InGaZnO4 (amorphous), O atom (bonded to 2 In, 1 Ga and 1 Zn; 4.00 Å from the defect) at interstitial H (charge -1; as H on metal; nearest metals Zn at 1.7 Å, In at 1.8 Å, Ga at 2.9 Å, Zn at 3.0 Å and In at 3.2 Å) / DFT (r2SCAN) (remark: not checked against measurements; a learned potential made the glass; usually not the lowest form at this charge; includes a lasting rearrangement of the glass; without the cell's charged background, about 0.2 eV higher per unit of positive charge; with the core hole its sign may differ) / initial-state ΔBE(O 1s) vs. the O mean in the defect-free film 0.02 eV / initial-state O 1s core-level binding energy shift relative to the same atom in the defect-free structure -0.04 eV